At the r2SCAN+rVV10 level, the reaction RuO4 → RuO3* + O* (dissociative adsorption) on bare Cu(111) surface (surface supercell of 0.88 nm²) (remark: a structure isn't fully relaxed; the saddle covers only a later part of the step) shows a q$_{Bader}$ of the reacting Ru atom at the TS of 1.51 e and a q$_{Bader}$ of the reacting O atom at the TS of -1.02 e.